DFT results

TASK on r²SCAN geometries predicts that Zn2SnO4 (P4122) with W on 6.25% of the Zn sites (1.5×10²¹ cm⁻³) (periodic array of neutral dopants, site beside 6 O, at the undoped r2SCAN lattice, site symmetry 2, no spin-orbit coupling) (remark: not checked against measurements) has a calculated mean position of the majority-spin W d level in the band gap with respect to the valence band top of 2.72 eV, a calculated bottom of the majority-spin tungsten d band inside the band gap above the valence-band edge of 2.49 eV, a calculated upper band edge of the in-gap W d level (majority spin) above the VB edge of 2.87 eV, an occupancy of the majority-spin in-gap W d level of 100 % and a localization on W of the majority-spin W d level in the gap of 78 %.